First-principles data

LiFeCr$_{4}$O$_{8}$ (space group F$\bar{4}$3m, No. 216)
functional: r2SCAN+U
formation energy from the elements: -2.29 eV/atom

K3OI (space group P63/mmc)
functional: DFT (PBE)
formation energy from the elements: -1.22 eV/atom

MgCo$_{2}$P$_{2}$ (space group I4/mmm, No. 139)
functional: r2SCAN meta-GGA
formation energy from the elements: -0.58 eV/atom

Sr3NbN3 (space group Cmcm)
functional: r2SCAN meta-GGA
formation energy from the elements: -1.06 eV/atom

orthorhombic Ca$_{5}$Sb$_{3}$
functional: r2SCAN+rVV10
formation energy from the elements: -1.20 eV/atom

Dy$_{3}$Tl$_{5}$ (space group Cmcm, No. 63)
functional: DFT (PBE)
formation energy from the elements: -0.29 eV/atom

Ti$_{3}$TaC$_{3}$Cl$_{2}$ (space group P3m1, No. 156)
functional: r2SCAN+rVV10
formation energy from the elements: -1.30 eV/atom

PbIn$_{2}$Se$_{4}$ (space group Cccm, No. 66)
functional: r2SCAN+rVV10
formation energy from the elements: -0.66 eV/atom

PrAgGe (space group P6$_{3}$mc, No. 186)
functional: DFT (PBE)
formation energy from the elements: -0.61 eV/atom

Y$_{2}$SiCl$_{2}$ (space group R$\bar{3}$m, No. 166)
functional: r2SCAN+rVV10
formation energy from the elements: -1.86 eV/atom

NaZnZr$_{2}$F$_{11}$ (space group C2/m, No. 12)
functional: DFT (PBE)
formation energy from the elements: -3.35 eV/atom

ferroferric oxide (space group Imma, No. 74)
functional: r2SCAN+U
formation energy from the elements: -1.65 eV/atom
observed: Fe3O4 (magnetite, α, Fd-3m): formation enthalpy = -1118.4 kJ/mol (298 K)

LaNiAl$_{2}$H (space group Cmcm, No. 63), treated as non-magnetic
functional: r2SCAN meta-GGA
formation energy from the elements: -0.56 eV/atom

Pb6Cr2O9 (space group R32)
functional: r2SCAN meta-GGA
formation energy from the elements: -1.24 eV/atom

Ba$_{2}$MnOF$_{5}$ (space group Cmmm, No. 65)
functional: r2SCAN+U
formation energy from the elements: -3.44 eV/atom

Ho$_{4}$OsZn$_{3}$ (space group Cmmm, No. 65)
functional: r2SCAN meta-GGA
formation energy from the elements: -0.42 eV/atom

BaSmIr (space group P4/nmm, No. 129)
functional: r2SCAN meta-GGA
formation energy from the elements: -0.50 eV/atom

GdAuAl$_{3}$ (space group P4/mmm, No. 123)
functional: r2SCAN meta-GGA
formation energy from the elements: -0.60 eV/atom

Se$_{15}$Br$_{2}$Cl$_{2}$ (space group C2, No. 5)
functional: r2SCAN+rVV10
formation energy from the elements: -0.06 eV/atom

AgIn$_{3}$Sb$_{2}$Te$_{2}$ (space group P$\bar{4}$m2, No. 115), treated as non-magnetic
functional: r2SCAN+rVV10
formation energy from the elements: -0.26 eV/atom

LiGeSbO$_{4}$ (space group P1, No. 1)
functional: r2SCAN+U
formation energy from the elements: -1.86 eV/atom

SrLaCu$_{4}$ (space group F$\bar{4}$3m, No. 216)
functional: DFT (PBEsol)
formation energy from the elements: 0.04 eV/atom

TlMnFeS$_{3}$ (space group C222$_{1}$, No. 20)
functional: r2SCAN meta-GGA
formation energy from the elements: -0.70 eV/atom

RbNa3SnO3 (space group C2)
functional: r2SCAN meta-GGA
formation energy from the elements: -1.45 eV/atom